Formula	Symmetry	Case	Functional	Remark	Result
α-gallium nitride	-	Sc–Ca defect pair (Sc_Ga–Ca_Ga), charge +1, spin 1, about Cs symmetry, nucleus: Ga with 4 N at 1.93 to 1.96 Å, 1.96 Å from the atom with the most spin, mean of 2 alike	HSE06	-	quadrupole coupling eQVzz/h of ⁶⁹Ga 22.6 MHz; field-gradient asymmetry η 0.16; net spin on the atom (in its Voronoi cell) -0.008 electrons; net s spin on the atom (in its PAW sphere) -0.006 electrons; net p spin on the atom (in its PAW sphere) -0.012 electrons; net d spin on the atom (in its PAW sphere) 0.009 electrons
β-gallium oxide	C2/m, #12	Li–Ca defect pair (Li_Ga–Ca_Ga), charge -2, spin 1/2, on the Ga site with 4 O at a mean 1.84 Å and the Ga site with 6 O at a mean 2.00 Å, about C1 symmetry, nucleus: Ga with 4 O at 1.78 to 1.89 Å, 3.01 Å from the atom with the most spin	HSE06	the sign means little, as η is near 1	quadrupole coupling eQVzz/h of ⁶⁹Ga 25.5 MHz; field-gradient asymmetry η 0.93